DFT results

Task: estimate the PBEsol result for the (001) facet of monoclinic ordered Sn0.5Ge0.5O2 (space group P2_1/c) (7.4 Å thick).
Answer: surface energy 1.5 J/m²